crystal; case; functional; remark; initial-state O 1s binding-energy shift (relative to its element's mean in the defect-free film) [eV]; initial-state O 1s binding-energy shift (relative to the same atom without the defect) [eV]
a-GaZnO (Ga:Zn = 1:2); "O atom (bonded to 4 Zn; 3.06 Å from the defect) at interstitial H (charge -1; as H on metal; nearest metals Zn at 1.6 Å, Zn at 1.7 Å, Zn at 2.9 Å, Zn at 3.1 Å and Ga at 3.2 Å)"; DFT (r2SCAN); "not checked against measurements; a learned potential made the glass; usually not the lowest form at this charge; without the cell's charged background, about 0.2 eV higher per unit of positive charge; with the core hole its sign may differ"; -0.36; -0.18
a-InGaO (In:Ga = 2:1); "O atom (bonded to 3 In and 1 Ga; 3.12 Å from the defect) at an O vacancy (charge 0; the missing O was bonded to 2 In and 1 Ga; nearest metals Ga at 1.6 Å, In at 2.0 Å, In at 2.6 Å, In at 3.1 Å and In at 3.4 Å)"; DFT (r2SCAN); "not checked against measurements; a learned potential made the glass; with the core hole its sign may differ"; 0.18; 0.17
a-GaZnO (Ga:Zn = 1:1); "O atom (bonded to 2 Ga and 1 Zn; 3.13 Å from the defect) at interstitial H (charge +1; as a hydroxyl; nearest metals Ga at 2.4 Å, Zn at 2.5 Å, Ga at 2.6 Å, Zn at 3.1 Å and Zn at 3.1 Å)"; DFT (r2SCAN); "not checked against measurements; a learned potential made the glass; includes a lasting rearrangement of the glass; without the cell's charged background, about 0.2 eV higher per unit of positive charge; with the core hole its sign may differ"; -0.22; 0.10
a-GaZnO (Ga:Zn = 1:5); "O atom (bonded to 1 Ga and 3 Zn; 2.84 Å from the defect) at interstitial H (charge -1; as a hydroxyl; nearest metals Zn at 2.3 Å, Zn at 2.4 Å, Zn at 2.5 Å, Ga at 2.5 Å and Zn at 2.7 Å)"; DFT (r2SCAN); "not checked against measurements; a learned potential made the glass; metals trap two of the electrons, and in HSE06 such forms are almost never as stable as charge +1; includes a lasting rearrangement of the glass; without the cell's charged background, about 0.2 eV higher per unit of positive charge; with the core hole its sign may differ"; 0.27; -0.17
amorphous In-Ga-Zn oxide (In:Ga:Zn = 2:1:2); "O atom (bonded to 1 In, 1 Ga and 2 Zn; 2.56 Å from the defect) at two interstitial H from a split H2 (charge 0; as one H on metal and a hydroxyl; the metals nearest to either H are In at 1.9 Å, Zn at 2.4 Å, Zn at 2.4 Å, Zn at 2.5 Å and Zn at 2.5 Å)"; DFT (r2SCAN); "not checked against measurements; a learned potential made the glass; with the core hole its sign may differ"; -0.23; -0.35
a-InGaO (In:Ga = 1:2); "O atom (bonded to 1 In and 2 Ga; 3.99 Å from the defect) at interstitial H (charge -1; as a hydroxyl; nearest metals Ga at 2.5 Å, In at 2.7 Å, Ga at 3.1 Å, In at 3.2 Å and Ga at 3.2 Å)"; DFT (r2SCAN); "not checked against measurements; a learned potential made the glass; the structure isn't a minimum in HSE06; metals trap two of the electrons, and in HSE06 such forms are almost never as stable as charge +1; includes a lasting rearrangement of the glass; without the cell's charged background, about 0.2 eV higher per unit of positive charge; with the core hole its sign may differ"; 0.20; -0.09
amorphous InGaZnO_x (In/Ga/Zn molar ratio 1/2/1); "O atom (bonded to 2 Ga and 1 Zn; 3.52 Å from the defect) at interstitial H (charge +1; as a hydroxyl; nearest metals Ga at 2.3 Å, Ga at 2.4 Å, In at 2.8 Å, Ga at 2.9 Å and In at 3.0 Å)"; DFT (r2SCAN); "not checked against measurements; a learned potential made the glass; includes a lasting rearrangement of the glass; without the cell's charged background, about 0.2 eV higher per unit of positive charge; with the core hole its sign may differ"; -0.15; 0.19
a-InZnO (In:Zn = 1:5); "O atom (bonded to 4 Zn; 2.98 Å from the defect) (the higher in shift of 2 such) at interstitial H (charge -1; as a hydroxyl; nearest metals Zn at 2.3 Å, Zn at 2.5 Å, Zn at 2.5 Å, Zn at 2.5 Å and In at 2.8 Å)"; DFT (r2SCAN); "not checked against measurements; a learned potential made the glass; it may ionize in a larger cell; metals trap two of the electrons, and in HSE06 such forms are almost never as stable as charge +1; includes a lasting rearrangement of the glass; without the cell's charged background, about 0.2 eV higher per unit of positive charge; with the core hole its sign may differ"; 0.12; 0.03